First-principles data

Y-Hf-Ni compound YHfNi (P4/nmm), (101)-oriented surface, 14.6 Å film; r2SCAN; surface energy per unit area: 1.68 J/m²
yttrium manganese germanide (YMn6Ge6) (P6/mmm), (10-11)-oriented surface, 7.7 Å film; PBEsol; surface energy per unit area: 1.84 J/m²
Sr2ScO3Cl (P4/nmm), (100) surface, 6.1 Å film; HSE06; surface energy per unit area: 0.84 J/m²
Mg-Zn-Ga compound MgZnGa (C2/m), (100)-oriented surface, 11.3 Å film; PET-MAD-S 1.6 (machine-learned potential); surface energy per unit area: 0.93 J/m²